Calculated properties

Compound	Space group	Case	Theory	Remark	Result
potassium metathioborate	R-3c	n-type carriers	HSE06 + spin-orbit coupling	-	maximum PF/τ at room temperature 15 ×10¹⁰ W/(m K² s); maximum PF/τ at 600 K 18 ×10¹⁰ W/(m K² s); maximum PF/τ at 900 K 18 ×10¹⁰ W/(m K² s)
Ba3As2P	P-62m	-	r2SCAN+rVV10	-	average frequency weighted by the Ba partial VDOS 87 cm-1; average frequency weighted by the As partial VDOS 125 cm-1; average frequency weighted by the P partial VDOS 203 cm-1
SrGa2(P2O7)2	P-1	-	DFT-r2SCAN	-	phonon free energy Fph(50 K) 95 meV per atom; phonon free energy Fph(100 K) 93 meV per atom; phonon free energy Fph(200 K) 86 meV per atom; phonon free energy Fph(298 K) 73 meV per atom; phonon free energy Fph(600 K) 2 meV per atom; phonon free energy Fph(1000 K) -143 meV per atom
Pb2PdBr6	P21/c	-	r2SCAN+rVV10	-	phonon free energy Fph(50 K) 16 meV per atom; phonon free energy Fph(100 K) 7 meV per atom; phonon free energy Fph(200 K) -26 meV per atom; phonon free energy Fph(298 K) -71 meV per atom; phonon free energy Fph(600 K) -253 meV per atom; phonon free energy Fph(1000 K) -554 meV per atom
InMoO4	C2/c	T/K = 600	r2SCAN+U	-	lattice thermal conductivity 2.8 W m-1 K-1; isotope-pure lattice thermal conductivity (LTC) 2.8 W m-1 K-1; lattice thermal conductivity at a crystallite size of 100 nm 2.4 W m-1 K-1; lattice heat diffusivity 0.83 mm²/s; isochoric heat capacity per unit volume 3.32 MJ/(m³ K); heat-capacity-weighted relative anharmonic linewidth (% of phonon frequency) 5.7
Bi2Ge3Te6	R3m	T/K = 600	r2SCAN+rVV10	-	ω at 50% κph accumulation 42 cm-1; ω at 90% κph accumulation 103 cm-1
BaCa2S3	P-3m1	positive charge carriers (holes)	HSE06 + spin-orbit coupling	-	thermoelectric power at 600 K and a carrier density of 1e+18 cm⁻³ 619 uV/K; thermoelectric power at 600 K and a carrier density of 1e+19 cm⁻³ 423 uV/K; thermoelectric power at 600 K and a carrier density of 1e+20 cm⁻³ 241 uV/K; thermoelectric power at 600 K and a carrier density of 1e+21 cm⁻³ 102 uV/K
SiPN3	Cc	-	DFT-r2SCAN	without LO-TO splitting	highest Γ-point phonon frequency 1333 cm-1
vanadium monotelluride	P4/nmm	-	r2SCAN+U+rVV10 and PBEsol+U	-	highest polar LO phonon frequency 260 cm-1
Sr2H3I	P-3m1	-	DFT-r2SCAN	without LO-TO splitting	highest Γ-point phonon frequency 964 cm-1
K2PdH4	I4/mmm	T/K = 300	DFT-r2SCAN	-	phonon frequency below which 50% of the heat is carried for a grain size of 100 nm 58 cm-1; phonon frequency below which 90% of the heat is carried for a grain size of 100 nm 110 cm-1
cubic perovskite CsHgF3	Pm-3m	-	DFT-HSE06	-	electronic part of the relative permittivity (εel) 2.70; RI 1.64; Δn 0.000; R (below Eg) 0.059; electronic polarisability 8.34 Å³ per formula unit
Ca2InAlO5	Cmc21	-	DFT-r2SCAN	signs depend on the cell's orientation	ionic contribution to the clamped EO tensor element r33 1.67 pm/V; ionic contribution to the clamped EO tensor element r13 0.41 pm/V; ionic contribution to the clamped EO tensor element r23 0.22 pm/V; ionic contribution to the clamped EO tensor element r42 0.24 pm/V; ionic contribution to the clamped EO tensor element r51 -0.23 pm/V
zinc carbodiimide	R-3m	-	DFT-r2SCAN	-	one-dimensional r.m.s. amplitude of vibration of zinc atoms at 298 K 0.091 Å; one-dimensional r.m.s. amplitude of vibration of carbon atoms at 298 K 0.084 Å; one-dimensional r.m.s. amplitude of vibration of nitrogen atoms at 298 K 0.097 Å
wurtz-stannite Li2CdSiS4	-	T/K = 600	DFT-r2SCAN	-	median free path of the heat carriers 67 nm; median speed of heat-carrying phonons 2.2 km/s; median lifetime of heat-carrying phonons 20 ps
NaErS2	R-3m	-	DFT-r2SCAN	-	highest polar LO phonon frequency 314 cm-1